According to LAK on r2SCAN geometries, ZnO (P63mc) with In on 2.78% of the Zn sites (1.2×10²¹ cm⁻³) (periodic array of neutral dopants, at the undoped r2SCAN lattice, no spin-orbit coupling) (remark: not checked against measurements) has an impurity scattering potential for electrons (rms matrix element times cell volume) at q = 0.60 Å⁻¹ and 1.05 eV from the conduction band edge of 100 eV Å³. According to TASK on r2SCAN geometries, ZnO (space group P6_3mc) doped with 5.9×10²⁰ cm⁻³ of Hf replacing 1.39% of the Zn atoms (periodically doped with neutral impurities, r2SCAN cell parameters from before doping, excluding SOC) (remark: not checked against measurements) has an impurity scattering potential for electrons (rms matrix element times cell volume) at q = 0.40 Å⁻¹ and 0.54 eV from the conduction band edge of 100 eV Å³. At the r2SCAN level, β-phase Ga₂O₃ (C2/m) doped on Ga sites to In/(In + Ga) = 2.5 at.% (9.5×10²⁰ In atoms/cm³) (r2SCAN cell dimensions of the dopant-free crystal, periodic neutral dopants on 6-coordinate sites with O ligands, spin-orbit effects excluded) (remark: not checked against measurements) shows an impurity scattering potential for electrons (rms matrix element times cell volume) at q = 0.67 Å⁻¹ and 1.19 eV from the conduction band edge of 13 eV Å³. According to r2SCAN, heavily carbon-doped silicon (Fd-3m, 3.12% of sites substituted, 1.5×10²¹ cm⁻³) (periodically doped with neutral impurities, r2SCAN cell parameters from before doping, excluding SOC) (remark: not checked against measurements) has an impurity scattering potential for electrons (rms matrix element times cell volume) at q = 1.15 Å⁻¹ and 0.13 eV from the conduction band edge of 21 eV Å³. According to LAK on r2SCAN geometries, the R3m phase of InGaZnO₄ with silicon impurities occupying 6.25% of the zinc lattice sites (7.7×10²⁰ per cm³) (Ga and Zn ordered into separate layers, periodic C1h impurity centers in the neutral charge state, lattice vectors from r2SCAN before doping, SOC off) (remark: not checked against measurements) has an impurity scattering potential for electrons (rms matrix element times cell volume) at q = 0.60 Å⁻¹ and 1.09 eV from the conduction band edge of 7 eV Å³. At the LAK on r2SCAN geometries level, GaAs (F-43m) with Se on 3.12% of the As sites (6.9×10²⁰ cm⁻³) (periodic array of neutral dopants, at the undoped r2SCAN lattice, no spin-orbit coupling) (remark: not checked against measurements) shows an impurity scattering potential for electrons (rms matrix element times cell volume) at q = 0.96 Å⁻¹ and 0.42 eV from the conduction band edge of 68 eV Å³. At the HSE06 on r2SCAN geometries level, SnO2 (P42/mnm) with Ce on 3.12% of the Sn sites (8.6×10²⁰ cm⁻³) (periodic array of neutral dopants, at the undoped r2SCAN lattice, no spin-orbit coupling) (remark: not checked against measurements) shows an impurity scattering potential for electrons (rms matrix element times cell volume) at q = 0.66 Å⁻¹ and 1.28 eV from the conduction band edge of 140 eV Å³. At the TASK on r2SCAN geometries level, bulk SnO₂ (P42/mnm) in which Br substitutes for 2.08 mol% of the O (dopant density 1.1×10²¹ cm⁻³) (periodic array of neutral dopants, at the undoped r2SCAN lattice, site symmetry m, no spin-orbit coupling) (remark: not checked against measurements; another form is close in energy, and other methods may prefer it) shows an impurity scattering potential for electrons (rms matrix element times cell volume) at q = 0.65 Å⁻¹ and 1.50 eV from the conduction band edge of 74 eV Å³. According to r2SCAN, diamond-structure Ge (Fd-3m) in which C replaces 1.56% of the atoms (N_C = 6.8×10²⁰ cm⁻³) (periodic arrangement of neutral dopant atoms, undoped bulk r2SCAN cell dimensions, without spin-orbit coupling, E_CBM evaluated at L) (remark: not checked against measurements; the doped cell is a semimetal) has an impurity scattering potential for electrons (rms matrix element times cell volume) at q = 0.96 Å⁻¹ and 0.02 eV from the conduction band edge of 220 eV Å³. According to r2SCAN, ZnO (P63mc) at a doping level of 2.6×10²¹ cm⁻³ (6.25% substitution of O by I) (periodically doped with neutral impurities, r2SCAN cell parameters from before doping, excluding SOC) (remark: not checked against measurements) has an impurity scattering potential for electrons (rms matrix element times cell volume) at q = 0.60 Å⁻¹ and 1.05 eV from the conduction band edge of 100 eV Å³. At the TASK on r2SCAN geometries level, 4H-SiC (P63mc) with Sn on 2.78% of the C sites (1.3×10²¹ cm⁻³) (periodic array of neutral dopants, site beside 4 Si (hexagonal), at the undoped r2SCAN lattice, site symmetry 3m, no spin-orbit coupling) (remark: not checked against measurements; another form is close in energy, and other methods may prefer it) shows an impurity scattering potential for electrons (rms matrix element times cell volume) at q = 0.79 Å⁻¹ and 0.40 eV from the conduction band edge of 80 eV Å³. According to TASK on r2SCAN geometries, β-Ga2O3 (C2/m) with H on 2.78% of the O sites (1.6×10²¹ cm⁻³) (periodic array of neutral dopants, site beside 3 Ga (1 of them tetrahedral), at the undoped r2SCAN lattice, site symmetry m, no spin-orbit coupling) (remark: not checked against measurements; another form is close in energy, and other methods may prefer it) has an impurity scattering potential for electrons (rms matrix element times cell volume) at q = 0.67 Å⁻¹ and 1.21 eV from the conduction band edge of 170 eV Å³.